Simulation summary

CdCs₆O₄ (P6₃mc, No. 186) was studied in r2SCAN+rVV10, where its 5p-projected electron count per Cs site in the occupied bands equals 5.9, its occupied Cs 5p band center relative to the valence band maximum equals -8.50 eV, its 4d-projected electron count per Cd site in the occupied bands equals 10, its occupied Cd 4d band center relative to the valence band maximum equals -6.50 eV, its 2p-projected electron count per O site in the occupied bands equals 5.4 and its occupied O 2p band center relative to the valence band maximum equals -0.53 eV.

Within r2SCAN meta-GGA, Al₃CuHf₃Pd₂ (P6̄2m, No. 189) is found to have a 5d-projected electron count per Hf site in the occupied bands of 3.0, a mean energy of the filled hafnium 5d states measured from the Fermi level of -2.75 eV, a 4d-projected electron count per Pd site in the occupied bands of 9.1, a mean energy of the filled palladium 4d states measured from the Fermi level of -4.41 eV, a 3d-projected electron count per Cu site in the occupied bands of 9.6 and a mean energy of the filled copper 3d states measured from the Fermi level of -4.31 eV.

Within r2SCAN meta-GGA, CoHfSi₂ (Immm, No. 71) is found to have a 5d-projected electron count per Hf site in the occupied bands of 3.4, a mean energy of the filled hafnium 5d states measured from the Fermi level of -3.10 eV, a 3d-projected electron count per Co site in the occupied bands of 8.0, a mean energy of the filled cobalt 3d states measured from the Fermi level of -2.25 eV, a 3p-projected electron count per Si site in the occupied bands of 2.8 and a mean energy of the filled silicon 3p states measured from the Fermi level of -4.32 eV.

Ag₉GaZn₂ (P4/mmm, No. 123) was studied in r2SCAN meta-GGA, where its 4d-projected electron count per Ag site in the occupied bands equals 9.9, its mean energy of the filled silver 4d states measured from the Fermi level equals -5.06 eV, its 3d-projected electron count per Zn site in the occupied bands equals 10, its mean energy of the filled zinc 3d states measured from the Fermi level equals -7.70 eV, its 4s-projected electron count per Ga site in the occupied bands equals 1.5 and its mean energy of the filled gallium 4s states measured from the Fermi level equals -6.34 eV.